Calculations on CCHCCHO(ads) → CCHCCO(ads) + H(ads) on the Ru(10-11) surface with harmonic transition-state theory on optB88-vdW//rev-vdW-DF2 (remark: the same calculation in rev-vdW-DF2 missed its lab check on barriers) yield a log10(k1/s⁻¹), forward step, T = 200 °C of 6.4, a log10(k1/s⁻¹), forward step, T = 300 °C of 7.5, a log10(k1/s⁻¹), forward step, T = 400 °C of 8.3 and a log₁₀(k_−1/s⁻¹), reverse step, per site with θ = 1 for each reacting adsorbate, T = 300 °C of 6.1.